formula  space group  case  theory  remark  result
La3GaO  Pm-3m  -  LDA  -  electronic density of states near the Fermi level (within about 0.2 eV) 0.612 states/eV per atom; isotropic shear modulus μ (Hill approximation) 39.65 GPa; Hill Young's modulus EH 102.2 GPa; elastic stiffness constant C11 157.1 GPa; elastic stiffness constant C12 42.40 GPa; elastic stiffness constant C44 30.86 GPa
SbInS3  P21/m  -  PBEsol  -  electron band mass 0.27 m_e
ordered NiSn1.25Ge0.75  P-43m  -  HSE06  without LO-TO splitting  highest Γ-point phonon frequency 218 1/cm
Ga2At3  I41/amd  (110) in-plane biaxial strain of +1.5%, no out-of-plane cell relaxation  LDA  -  lowest optical phonon frequency at Γ (imaginary shown as negative) -32.91 1/cm